K2Ge2CS in P3m1 by PBE+D3(BJ) -> density of states N(E) averaged over approximately EF ± 0.2 eV 0.704 states/eV per atom